DFT results

According to r2SCAN+rVV10, the (010) face of orthorhombic CuInHfS₃ in Cmcm, no. 63 has an IP of 4.88 eV.
According to r2SCAN+U+rVV10, the (0001) face of trigonal MnCrTiO₇ in P3̄, no. 147 has an IP of 9.00 eV.
According to r2SCAN meta-GGA, the (100) face of rock-salt strontium monoxide has an IP of 3.75 eV.
At the r2SCAN meta-GGA level, the (10-11) surface of Re2O7 in R-3 shows an IP of 9.23 eV.
At the r2SCAN meta-GGA level, the (001) face of monoclinic MgBe₂(PO₄)₂ in C2/c, no. 15 shows an IP of 8.13 eV.
According to r2SCAN meta-GGA, the (0001) face of trigonal Ti₃B₈O₆N₈ in P3̄, no. 147 has an IP of 6.08 eV.
According to r2SCAN+rVV10, the (110) face of monoclinic Ba₂SnS₄ in P2₁/c, no. 14 has an IP of 4.68 eV.
According to r2SCAN meta-GGA, the (201̄) face of monoclinic Al₄GeO₈ in C2/m, no. 12 has an IP of 8.43 eV.
At the r2SCAN meta-GGA level, the (001) face of α-cesium orthomolybdate shows an IP of 5.71 eV.
According to r2SCAN meta-GGA, the (001) face of orthorhombic BaBeH₄ in Pnma, no. 62 has an IP of 5.70 eV.
According to r2SCAN+U, the (0001) face of rhombohedral CsNi₃FeO₈ in R3̄m, no. 166 has an IP of 3.41 eV.
According to r2SCAN meta-GGA, the (101̄4) face of rhombohedral CaPaBi₂ in R3̄m, no. 166 has an IP of 3.99 eV.
According to r2SCAN meta-GGA, the (010) face of orthorhombic LaDy₅Al₆O₁₈ in Pmc2₁, no. 26 (remark: 4f levels left out) has an IP of 6.40 eV.
At the r2SCAN meta-GGA level, the (0001) surface of layered LiCoO2 in R-3m (no spin) shows an IP of 2.37 eV.
At the r2SCAN meta-GGA level, the (100) face of tetragonal ordered In₀.₅Ga₀.₅N in P4̄m2, no. 115 shows an IP of 4.93 eV.
According to r2SCAN meta-GGA, the (011) face of orthorhombic KAl₃O₅ in P2₁2₁2₁, no. 19 has an IP of 5.73 eV.
According to r2SCAN meta-GGA, the (116) surface of ZnBe2O3 in I-4m2 has an IP of 6.45 eV.
According to r2SCAN+rVV10, the (100) face of irarsite (IrAsS) in P2₁3, no. 198 has an IP of 5.24 eV.
At the r2SCAN meta-GGA level, the (303̄2) face of trigonal ScInTeO₆ in P321, no. 150 shows an IP of 6.52 eV.
According to r2SCAN meta-GGA, the (112̄3) face of rhombohedral TlLuF₆ in R3̄, no. 148 has an IP of 8.51 eV.
According to r2SCAN meta-GGA, the (100) face of B1 yttrium(III) nitride has an IP of 3.33 eV.
According to r2SCAN meta-GGA, the (100) face of cubic HgAl₂O₄ in Fd3̄m, no. 227 has an IP of 5.72 eV.
At the r2SCAN meta-GGA level, the (001) face of triclinic Sr₅Ru₈O₂₄(O₂)₂ in P1̄, no. 2 shows an IP of 4.81 eV.
At the r2SCAN meta-GGA level, the (010) surface of K2SiO3 in Cmce shows an IP of 3.90 eV.
According to r2SCAN meta-GGA, the (101̄) face of monoclinic dicalcium diarsenate (Ca₂As₂O₇) in C2/c, no. 15 has an IP of 7.33 eV.
According to r2SCAN meta-GGA, the (001) face of tetragonal BaSr₂Ti₂O₇ in I4/mmm, no. 139 has an IP of 3.95 eV.
At the r2SCAN+rVV10 level, the (001) surface of CNS2F5 in P-1 shows an IP of 7.28 eV.
According to r2SCAN meta-GGA, the (110) face of monoclinic ditantalum pentoxide (Ta₂O₅) in C2/m, no. 12 has an IP of 6.75 eV.
At the r2SCAN+rVV10 level, the (100) surface of Ba4Sb2Te in I-42d shows an IP of 3.67 eV.
According to r2SCAN meta-GGA, the (111) surface of Na3Li2NbO4(O2) in C2/c has an IP of 4.25 eV.
As measured, BaO (Fm-3m) has an ionisation energy of 5 eV (photoemission threshold). At the r2SCAN+rVV10 level, the (100) face of rock-salt baria in Fm3̄m, no. 225 shows an IP of 3.23 eV.
At the r2SCAN+rVV10 level, the (0001) face of 2H-LiNbSe₂ shows an IP of 2.27 eV.